First-principles data

At the r2SCAN with a full core hole level, an O atom (neighbours Ga at 2.09 Å (which has 5 O), In at 2.12 Å (5 O), In at 2.13 Å (6 O), In at 2.24 Å (6 O)) in amorphous mixed oxide of indium, gallium and zinc in the atomic proportions 3:2:1 (pristine, quenched model 4, 1 eV broadening, energies calibrated against the measured ZnO peak) (remark: not checked against measurements; a learned potential made the glass) shows a peak cross-section of the O K-edge absorption (1st of 2 peaks) of 1.22 Mb and a peak cross-section of the O K-edge absorption (2nd of 2 peaks) of 1.01 Mb.